## CsSiS3 (P-1)
DFT-PBEsol results
remark: without LO-TO splitting
maximum zone-center phonon frequency (no LO-TO splitting): 549 cm^-1